First-principles data

Crystal; Space group; System; Method; Remark; Result
CaAgCuSi2; I-4m2; at 3 GPa; HSE; without LO-TO splitting; highest-frequency Γ mode without LO–TO splitting 464 cm^-1
tetragonal MgCd₂HgS₄; I4̄2m; +1% biaxial strain parallel to (001); mBEEF; -; mean atomic volume 25.2 Å^3/atom
Na2Fe2OS2; I4/mmm; -; GGA-PBEsol; -; compression modulus 46 GPa
tetragonal H₄NBr; -; under uniaxial strain of +1.5% in the [100] direction; DFT-LDA; -; lowest Γ-point phonon frequency excluding acoustic modes (imaginary reported as negative) 73.55 cm^-1
orthorhombic YAuCuIn; Imm2; -; GGA-PBEsol; -; mean atomic volume 19.1 Å^3/atom
Cd4As5P3; P2; -; r²SCAN; -; "transverse wave speed cT in a polycrystalline solid 2.158 km/s; θD from the mean sound velocity 247.2 K"
La2Zr2O5Te2; I4/mmm; at 3 GPa; HSE; -; calculated direct gap Eg,dir 1.593 eV
HfCrAg; P4/nmm; on the lattice of HfNbAg; HSE; -; calculated E_gap 0.00 eV
trigonal CaZrP₂O₈; P3̄m1; -; r2SCANh+SOC; -; calculated direct gap Eg,dir 5.089 eV
LaNiCuGa; R3m; -3% uniaxial strain along [1-100]; GGA-PBEsol; -; lowest Γ-point phonon frequency excluding acoustic modes (imaginary reported as negative) 83.58 cm^-1
tetragonal V₃Cu₂; I4/mmm; -; GGA-PBEsol; -; "DOS near EF (about ±0.2 eV) 0.734 states/eV per atom; Hill shear modulus 73.17 GPa; Young's modulus (Voigt–Reuss–Hill average) 194.6 GPa; C11 267.5 GPa; C12 169.7 GPa; C13 134.8 GPa"
SrVZnF6; P312; -; DFT-LDA; -; largest local spin magnetic moment μ_spin 2.523 μB
stannite Ag₂ZnSnTe₄; -; -; HSE; -; me* 0.07 m_0
ScCoPdIn; F-43m; -; r2SCAN+rVV10; -; mean atomic volume 16.3 Å^3/atom
trigonal NaRhTe₂; P3̄m1; -; optB86b-vdW; -; mean atomic volume 25.0 Å^3/atom
L12 TiAl₃; -; under uniaxial strain of -0.5% in the [110] direction; GGA-PBEsol; -; mean atomic volume 15.4 Å^3/atom
tetragonal WNi₃Cd₂; P4/mmm; -; GGA-PBEsol; -; formation enthalpy 0.03 eV/atom
Tl2SiCl6; Fm-3m; -; r²SCAN; without LO-TO splitting; highest-frequency Γ mode without LO–TO splitting 402 cm^-1
tetragonal CaGeP₂; I4̄2d; -; r²SCAN; -; mean atomic volume 23.1 Å^3/atom
tetragonal YZrO₂; P4/mmm; -; MACE-MPA-0 (machine-learned potential); -; mean atomic volume 13.5 Å^3/atom
Ca3SnGe2Te6; P1; -; optB88-vdW; -; formation enthalpy -0.98 eV/atom
tetragonal MoIrPt; I4mm; -; RPA@r2SCAN; -; formation enthalpy -0.28 eV/atom
NaLiLaYTe4; P2/m; -; PET-MAD-S 1.6 (machine-learned potential); -; θD from the mean sound velocity 192.7 K
hexagonal CsBC; P6₃/mmc; -; TM; doubtful: it includes the strain energy of another functional's geometry; formation enthalpy 0.73 eV/atom
tetragonal WCuNi₂; I4̄m2; -; PET-OMat-S (machine-learned potential); -; compression modulus 220 GPa
tetragonal MnGaSi; I4/mmm; +2% biaxial strain parallel to (001); r²SCAN; -; out-of-plane strain ε⊥ for the (001) orientation -1.138 %
HgSc4As4S; R3m; -; r²SCAN; without LO-TO splitting; highest-frequency Γ mode without LO–TO splitting 381 cm^-1
cubic ordered Mg₀.₂₅Zn₀.₇₅Se; P4̄3m; -; GGA-PBEsol; without LO-TO splitting; highest-frequency Γ mode without LO–TO splitting 298 cm^-1
orthorhombic Mg₃Hf₂TiIr₃Al₃; Imm2; -; DD-PBE0; -; calculated E_gap 1.30 eV
tetragonal Ti₂ZnGa; I4/mmm; -; WC+SOC; -; "DOS near EF (about ±0.2 eV) 0.905 states/eV per atom; average Fermi velocity 3.002 10⁵ m/s"
rhombohedral Al₇N₂P₄As; R3m; -; HSE; -; calculated E_gap 0.40 eV
Ta3Tl; P4/mmm; at 1.5 GPa; PET-OMat-S (machine-learned potential); without LO-TO splitting; highest-frequency Γ mode without LO–TO splitting 182 cm^-1